Calculations on a neutral missing carbon atom (v_C) (site 1 of 5) in silicon carbide (space group P3m1) (40-atom supercell) with PBEsol yield a mean outward displacement of first-shell atoms from the defect site of 0.029 Å and a largest host-atom relaxation distance of 0.060 Å.

With PBEsol, we obtain for a neutral missing indium atom (v_In) in Li2IrIn (space group F-43m) (32-atom supercell) a mean outward displacement of first-shell atoms from the defect site of -0.350 Å and a largest host-atom relaxation distance of 0.802 Å.

Calculations on a neutral missing gallium atom (v_Ga) in GaAlP2 (space group P3m1) (36-atom supercell) with r2SCAN yield a mean outward displacement of first-shell atoms from the defect site of -0.023 Å and a largest host-atom relaxation distance of 0.042 Å.

Calculations on a neutral C vacancy in Zr2CS MAX phase (space group P63/mmc) (32-atom cell) with r2SCAN yield a mean outward displacement of first-shell atoms from the defect site of 0.078 Å and a largest host-atom relaxation distance of 0.079 Å.

With rev-vdW-DF2, we obtain for a neutral missing selenium atom (v_Se) (next to 3 Ge) in GeSb2Se4 (space group R3m) (28-atom supercell) a mean outward displacement of first-shell atoms from the defect site of 0.153 Å and a largest host-atom relaxation distance of 0.368 Å.

Calculations on a neutral missing selenium atom (v_Se) (site 1 of 4) in WMo3Se8 (space group P-6m2) (36-atom supercell) with rev-vdW-DF2 yield a mean outward displacement of first-shell atoms from the defect site of -0.086 Å and a largest host-atom relaxation distance of 0.094 Å.

With PBE, we obtain for a neutral cobalt antisite on the nickel site (Co_Ni) in CoNi3Si8 (space group Pm-3m) (24-atom supercell) a mean outward displacement of first-shell atoms from the defect site of -0.028 Å and a largest host-atom relaxation distance of 0.028 Å.

Calculations on a neutral missing indium atom (v_In) (next to 4 As) in In2Ga4As5Sb (space group P3m1) (36-atom supercell) with r2SCAN yield a mean outward displacement of first-shell atoms from the defect site of -0.338 Å and a largest host-atom relaxation distance of 0.418 Å.

Calculations on a neutral missing boron atom (v_B) in wurtzite boron phosphide (36-atom supercell) with LDA yield a mean outward displacement of first-shell atoms from the defect site of -0.003 Å and a largest host-atom relaxation distance of 0.042 Å.

Calculations on a neutral In vacancy in ScCu2InO4 (space group P-3m1) (32-atom cell) with PBEsol yield a mean outward displacement of first-shell atoms from the defect site of 0.177 Å and a largest host-atom relaxation distance of 0.302 Å.

With PBE, we obtain for a neutral missing hafnium atom (v_Hf) in HfOs (space group R-3m) (biaxial ε∥ = +2% on (111), 32 atoms/cell) a mean outward displacement of first-shell atoms from the defect site of 0.045 Å and a largest host-atom relaxation distance of 0.089 Å.

Calculations on a neutral missing silicon atom (v_Si) in GeSiO4 (space group P-421m) (24-atom supercell) with PBEsol yield a mean outward displacement of first-shell atoms from the defect site of 0.104 Å and a largest host-atom relaxation distance of 0.137 Å.

Calculations on a neutral missing carbon atom (v_C) (site 1 of 2) in tantalum carbide (space group P63mc) (32-atom supercell) with PBEsol yield a mean outward displacement of first-shell atoms from the defect site of -0.161 Å and a largest host-atom relaxation distance of 0.234 Å.

With r2SCAN, we obtain for a neutral missing sulfur atom (v_S) (site 2 of 3) in Cd2Zn3S3Te2 (space group R3m) (30-atom supercell) a mean outward displacement of first-shell atoms from the defect site of -0.329 Å and a largest host-atom relaxation distance of 0.488 Å.

Calculations on a neutral missing carbon atom (v_C) (4-fold site) in Al6C3N2 (space group R-3m) (33-atom supercell) with PBE yield a mean outward displacement of first-shell atoms from the defect site of -0.060 Å and a largest host-atom relaxation distance of 0.236 Å.

Calculations on a neutral N vacancy in Ge3N4 (space group I-43d) (28-atom cell) with PBEsol yield a mean outward displacement of first-shell atoms from the defect site of -0.099 Å and a largest host-atom relaxation distance of 0.127 Å.

With LDA, we obtain for a neutral Nb vacancy in TaNbC (space group P2/m) (24-atom cell) a mean outward displacement of first-shell atoms from the defect site of 0.061 Å and a largest host-atom relaxation distance of 0.085 Å.

With r²SCAN+D3(BJ), we obtain for a neutral missing selenium atom (v_Se) (site 1 of 3) in W2SSe3 (space group P-6m2) (36-atom supercell) a mean outward displacement of first-shell atoms from the defect site of -0.091 Å and a largest host-atom relaxation distance of 0.100 Å.

With PBEsol, we obtain for a neutral Mg vacancy (site 1 of 2) in Mg4GeSiO8 (space group P3m1) (28-atom cell) a mean outward displacement of first-shell atoms from the defect site of 0.136 Å and a largest host-atom relaxation distance of 0.163 Å.

Calculations on a neutral missing aluminum atom (v_Al) in Ga3AlP4 (space group P-4m2) (32-atom supercell) with PBE yield a mean outward displacement of first-shell atoms from the defect site of 0.008 Å and a largest host-atom relaxation distance of 0.060 Å.

With r2SCAN, we obtain for a neutral missing sulfur atom (v_S) (next to 1 Cd and 3 Hg) in CdHgS2 (space group R3m) (28-atom supercell) a mean outward displacement of first-shell atoms from the defect site of -0.345 Å and a largest host-atom relaxation distance of 0.677 Å.

Calculations on a neutral Ge vacancy (site 2 of 5) in Sn2Si4CGe5 (space group P1) (24-atom cell) with r2SCAN yield a mean outward displacement of first-shell atoms from the defect site of -0.457 Å and a largest host-atom relaxation distance of 1.753 Å.

With PBEsol, we obtain for a neutral missing phosphorus atom (v_P) (next to 1 Ga and 3 In) in CuPt-ordered InGaP2 (28-atom supercell) a mean outward displacement of first-shell atoms from the defect site of -0.228 Å and a largest host-atom relaxation distance of 0.457 Å.

With PBEsol, we obtain for a neutral germanium antisite on the magnesium site (Ge_Mg) (site 2 of 2) in Mg2GeSiN4 (space group Pc) (32-atom supercell) a mean outward displacement of first-shell atoms from the defect site of 0.120 Å and a largest host-atom relaxation distance of 0.463 Å.